Task: estimate the PBEsol ΔSCF on r2SCAN+rVV10 geometries result for a surface Ni atom (bonded to 5 Si, and to I of the adsorbate; level with the adsorbate-free surface's top heavy atom) beside reacted SiH2I2 (split into SiH2 (on Ni and Si), I (on Ni) and I (on Si)) on bare NiSi(010), in the setting Pnma, whose b is the shortest axis (coverage 0.89 per nm²) (remark: its lab check passed, but had no case like this; the thin slab distorts; the surface is metastable, as it has a lower form; its calibration, in a metal, may not carry over; other products may be lower).
Answer: Ni 2p3/2 core-level binding energy relative to EF (calibrated against one experimental peak) 852.66 eV

Task: estimate the r2SCAN ΔSCF on r2SCAN+rVV10 geometries result for a surface Ni atom (bonded to 6 Al and 4 Ni, and to O of the adsorbate; 0.2 Å below the adsorbate-free surface's top heavy atom) beside reacted O3 (split into 3 × O (on Al and Ni)) on bare (110) face of NiAl (areal coverage of 1.08 per square nanometer) (remark: its lab check passed, but had no case like this; other products may be lower).
Answer: Ni 2p3/2 core-level binding energy relative to EF (calibrated against one experimental peak) 852.54 eV, Ni 2p3/2 binding energy shift relative to the substrate peak -0.33 eV, initial-state contribution to the substrate-referenced nickel 2p3/2 binding-energy shift -0.15 eV and final-state component of the Ni 2p3/2 CLS (referenced to the substrate line) -0.18 eV